Simulation summary

[r²SCAN] V₅Ti₅Si₆ (Amm2, #38): electrons per atom (filled shells, Ti 3d) = 3.0, band centre from the Fermi level (filled shells, Ti 3d) = -1.79 eV, electrons per atom (filled shells, V 3d) = 4.1, band centre from the Fermi level (filled shells, V 3d) = -1.90 eV, electrons per atom (filled shells, Si 3p) = 3.1, band centre from the Fermi level (filled shells, Si 3p) = -3.48 eV
[r²SCAN] Hg₃Ag₄KF₁₂ (Im3̄, #204): site moments (Ag) = 0.17 μB
[r²SCAN] AuCo₃N (Pm3̄m, #221): sizes of spin moments (with spin-orbit coupling, Co) = 1.63 μB, net spin moment (with spin-orbit coupling) = 5.12 μB per formula unit
[r²SCAN+U] Sr4Fe4O11 (Cmmm): electron mass (along a) = 0.67 m_e, electron mass (along c) = 2.4 m_e, electron mass (along b) = 3.2 m_e
[HSE06] C₁₅H₁₂S₄ (P2₁2₁2, #18): computed band gap = 2.57 eV
[r²SCAN] Ni₂CoSc₄ (R3̄m, #166): states at the Fermi level per eV per atom of its element (Sc 3d) = 0.42, states at the Fermi level per eV per atom of its element (Co 3d) = 0.20, states at the Fermi level per eV per atom of its element (Ni 3d) = 0.23
[r²SCAN] HfGd₂O₅ (Pnma, #62): mean electron mass = 0.61 m_e
[r²SCAN] Ga₂ZnAg₄ (Immm, #71) (remark: elastically unstable): elastic constant (C11) = 139 GPa, elastic constant (C12) = 66.0 GPa, elastic constant (C13) = 57.6 GPa, elastic constant (C22) = 130 GPa, elastic constant (C23) = 73.9 GPa, elastic constant (C33) = 147 GPa
[r²SCAN] Pt₃Ni (Pmmm, #47): colour CIELAB (L*) = 88, colour CIELAB (a*) = -2, colour CIELAB (b*) = 5, colour CIELAB (C*) = 5
[r²SCAN] Ga₃Ir₄Mg (P4/mmm, #123): volume = 13.9 Å³/atom
[r²SCAN] Ga₂Zn₂Hf₃ (Immm, #71): quadrupole coupling size (Ga) = 29.9 MHz, highest NQR line (Ga) = 15.0 MHz
[r²SCAN] NdPtSn (Pnma): bulk modulus = 109 GPa
[r²SCAN] NiHfP (P6₃/mmc, #194): interband ε2 (0.5 eV) = 43, interband ε2 (0.75 eV) = 20, interband ε2 (1 eV) = 14, interband ε2 (1.25 eV) = 16, interband ε2 (1.5 eV) = 16, interband ε2 (2 eV) = 13
[r²SCAN] Ga₂NbTi (Amm2, #38): unscreened plasma energy of free electrons = 3.86 eV, least unscreened plasma energy over polarisations = 3.66 eV, lowest plasmon = 17.35 eV, sunlight absorbed by an opaque piece = 47 %, daylight through a 10 nm film = 26 %, width of hyperbolic range = 0.00 eV
[r²SCAN+rVV10] Na2LaCeSe4 (P2/m): electrons per atom (filled shells, La 5d) = 1.8, electrons per atom (filled shells, La 4f) = 0.2, band centre from the valence band top (filled shells, La 4f) = -2.13 eV, electrons per atom (filled shells, Ce 5d) = 1.7, electrons per atom (filled shells, Ce 4f) = 1.2, band centre from the valence band top (filled shells, Ce 4f) = -0.22 eV
[r²SCAN shifted to the HSE06 gap] Ta₃LaO₉ (Pnma, #62): refractive index at long wavelengths = 2.18, electronic permittivity = 4.74, refractive index at 589 nm = 2.23, birefringence at long wavelengths = 0.087, birefringence at 589 nm = 0.101, Abbe number = 31